Simulation summary

Na2PbZnF6 [Fm-3m] was studied in LAK, where its hole mass (harmonic mean over directions) equals 0.855 m_e.